DFT results

HSE06 ΔSCF on r2SCAN+rVV10 geometries gives a Cl atom (bonded to Si, and to Al of the surface) of intact adsorbed SiMe3Cl on bare a-Al2O3 (areal coverage of 0.90 per square nanometer) (remark: its lab check passed, but had no case like this; one small patch, and a learned potential made the glass; at best metastable, as a reacted form is lower) a core-level Cl 2p3/2 binding energy (from the vacuum level of the adsorbate-free surface, calibrated to one measured line) of 206.36 eV.